At the optB88-vdW//rev-vdW-DF2 level, HCOOH* → CHOH* + O* on Mo(321) already carrying 9.0 × 10¹⁴ CO/cm² (periodic surface cell of 1.11 square nanometres) (remark: the same calculation in rev-vdW-DF2 missed its lab check on clean surfaces' barriers; the layer has a lower arrangement that the search missed; the barrier may be too high, as the path starts above the reactants' lowest state; the layer rearranges into a higher form than its reference, and a lower one may exist; the search may have missed a lower arrangement of the layer; any barrier to entering the layer is left out) shows a transition-state energy referenced to the vapor-phase reactant of -0.89 eV.
At the r²SCAN+rVV10//rev-vdW-DF2 level, the reaction Ru(chd)(CO)3* → Ru(chd)(CO)2* + CO* on Ru(10-15) precovered with 5.9 NH per nm² (1.69 nm² cell, chd: 1,3-cyclohexadiene) (remark: the same calculation in rev-vdW-DF2 missed its lab check on clean surfaces' barriers; the layer rearranges into a higher form than its reference, and a lower one may exist; the search may have missed a lower arrangement of the layer) shows a transition-state energy referenced to the vapor-phase reactant of -3.02 eV.